Formula, System, Theory, Remark, E_seg at the most stable site vs. the same site type in bulk RuAl (negative if bound) [eV]
tungsten occupying aluminum sites at a Σ7 (321)/[1̄11] symmetrical tilt boundary in RuAl with the CsCl structure, 1.0 solute atoms per nm², r²SCAN, not checked against measurements; the solute's site lies off the boundary plane, 0.19